1. Ni(dmap)2 adsorbed on Al/Ni-terminated NiAl(110), dmap: 1-dimethylamino-2-propoxide: optB88-vdW//rev-vdW-DF2 (remark: the same calculation in rev-vdW-DF2 missed its lab check) surface binding energy of the adsorbate, E_b (negative if bound) -2.34 eV, formation energy referenced to solid Ni and gas-phase CH4, H2O, NH3 and H2 7.22 eV
2. OH adsorbate on a fluorinated m-ZrO2(-111) slab, 18.0 F atoms/nm², coverage 0.75 × 10¹⁴ cm⁻², molecular state: RPBE-D3//r²SCAN+rVV10 (remark: not checked against measurements; the surface is metastable, as it has a lower form) adsorption energy, negative when adsorption is favourable -0.45 eV
3. N2O/a-HfO2 with 6.7 surface OH groups per nm², coverage 0.84 × 10¹⁴ cm⁻², molecular state: rev-vdW-DF2//r²SCAN+rVV10 (remark: not checked against measurements; one small patch, and a learned potential made the glass) adsorption energy, negative when adsorption is favourable -0.35 eV
4. N2 on NH-precovered Mo(110) (7.1 NH/nm²), cell cross-section 1.12 nm^2: r²SCAN+rVV10//rev-vdW-DF2 (remark: the same calculation in rev-vdW-DF2 missed its lab check on clean surfaces; the layer has a lower arrangement that the search missed; the search may have missed a lower arrangement of the layer) surface binding energy of the adsorbate, E_b (negative if bound) -1.21 eV, adsorption energy penalty vs. the clean surface (positive = weaker binding) 0.59 eV
5. SiH3(NMe2) adsorbed on Si0.5Ge0.5(100)-(2×1), with one H on each dimer atom, coverage 0.82 × 10¹⁴ cm⁻², molecular state: RPA@PBEsol//r²SCAN+rVV10 (remark: not checked against measurements; one random arrangement of the alloy) adsorption energy, negative when adsorption is favourable -0.28 eV
6. CO/Ir(211) adsorption system: rev-vdW-DF2 (remark: this method missed its lab check) surface binding energy of the adsorbate, E_b (negative if bound) -2.45 eV, ΔE_f (vs. CH4(g), H2O(g), H2(g)) 0.30 eV
7. SiH4 adsorbed on Si-terminated hexagonal MoSi2(10-11): optB88-vdW//rev-vdW-DF2 (remark: the same calculation in rev-vdW-DF2 missed its lab check) surface binding energy of the adsorbate, E_b (negative if bound) -0.28 eV
8. atomic O adsorbed on bare Ru(10-10), coverage 1.09 per nm²: r²SCAN+rVV10 (remark: this method missed its lab check) adsorption energy, negative when adsorption is favourable -5.77 eV, E_ads (vs. ½ O2) -2.93 eV
9. ZrCp(NMe2)3 adsorbed on Si(111), with one CH3 on each top Si atom, coverage 0.87 per nm², intact: RPBE-D3//r²SCAN+rVV10 (remark: not checked against measurements) adsorption energy, negative when adsorption is favourable -0.56 eV
10. Ta(NMe2)5 adsorbed on a free sheet of graphene, coverage 0.77 × 10¹⁴ cm⁻², molecular state: r²SCAN+rVV10 (remark: not checked against measurements) adsorption energy, negative when adsorption is favourable -0.73 eV
11. Si(nPr)Cl3 adsorbed on bare monoclinic WO3(001), coverage 0.92 × 10¹⁴ cm⁻², molecular state: rev-vdW-DF2//r²SCAN+rVV10 (remark: not checked against measurements; at best metastable, as a reacted form is lower in r2SCAN+rVV10) adsorption energy, negative when adsorption is favourable -0.65 eV
12. ZrCl4 on the (0001) face of β-Si3N4 with surface densities of 6.0 nm⁻² F and 6.0 nm⁻² NH, coverage 0.67 × 10¹⁴ cm⁻², molecular state: HSE06-D3//r²SCAN+rVV10 (remark: not checked against measurements) adsorption energy, negative when adsorption is favourable -0.79 eV
13. benzaldehyde adsorbed on bare Cu(111), coverage 1.14 × 10¹⁴ cm⁻², molecular state: r²SCAN+rVV10 (remark: this method missed its lab check) adsorption energy, negative when adsorption is favourable -1.08 eV
14. SiCl2 adsorbed on α-cristobalite SiO2(101) with a mixed termination of 2.4 trimethylsiloxy and 2.4 OH nm⁻², coverage 0.61 × 10¹⁴ cm⁻², molecular state: rev-vdW-DF2//r²SCAN+rVV10 (remark: not checked against measurements; distant slab atoms move, so it may depend on the cell's size; one of several forms of this termination; at best metastable, as a reacted form is lower in r2SCAN+rVV10) adsorption energy, negative when adsorption is favourable -0.65 eV
15. SiH3(NiPr2)(ads) on bare cubic-phase TaN(100), distorted, coverage 0.65 × 10¹⁴ cm⁻², molecular state: vdW-DF2 (remark: the same calculation in r2SCAN+rVV10 missed its lab check; the clean slab has a lower form in this method; the thin slab distorts; the surface is metastable, as it has a lower form; at best metastable, as a reacted form is lower in r2SCAN+rVV10) adsorption energy, negative when adsorption is favourable -0.81 eV
16. HMe-amd adsorbed on Al-terminated θ-CuAl2(001), HMe-amd: N,N'-dimethylacetamidine: RPBE//rev-vdW-DF2 (remark: the same calculation in rev-vdW-DF2 missed its lab check) surface binding energy of the adsorbate, E_b (negative if bound) -0.78 eV, ΔE_f (vs. CH4(g), NH3(g), H2(g)) 4.54 eV